DFT results

compound; space group; case; functional; O Bader charge q (ground state) [e]; O Bader charge variation ΔQ with respect to the perfect lattice [e]
rhombohedral LaAlO3; R-3c; Ge on Al's site, charge +1, atom: O with 1 Ge at 1.89 Å, 1 Al at 1.94 Å and 4 La at 2.55 to 2.90 Å, 1.9 Å from the defect; r2SCAN meta-GGA; -1.46; 0.10